DFT results

Crystal  Symmetry  Theory  Remark  Result
AlHf2N  R-3m  r²SCAN  -  bulk modulus 160 GPa
cubic NaBr(100) with an orthorhombic Cu3Sn(001) overlayer  -  r2SCAN+rVV10  -  shortest distance across 3.02 Å; interface dipole 0.756 eV
C2/m Nb2Se(100) on Pmc21 AlGaN2(010) [wurtzite (10-10)]  -  r2SCAN+rVV10  -  shortest distance across 2.16 Å; interface dipole -0.603 eV
monoclinic HfS3(001) with a tetragonal CaMoO4(001) overlayer  -  r2SCAN+rVV10 with HSE06 band edges  -  valence offset (film less substrate) -1.72 eV; conduction offset (film less substrate) 1.16 eV
trigonal MgI2(0001) with a hexagonal Co(0001) overlayer  -  r2SCAN+rVV10  this method failed a lab check: work of separation  work of separation 0.378 J/m²
AlFeNa2O4  Pc  r2SCAN+U  -  smallest cell that fits sapphire(0001) within 2% 237 Å²; strain at the best simple match to sapphire(0001) 3.0 %
Co(0001) bonded to ZrO2(001) (baddeleyite type)  -  r2SCAN+rVV10  -  spacing 1.45 Å
cubic AlP(110) with a cubic TbHg(110) overlayer  -  r2SCAN+rVV10  -  shortest distance across 2.88 Å; interface dipole -0.940 eV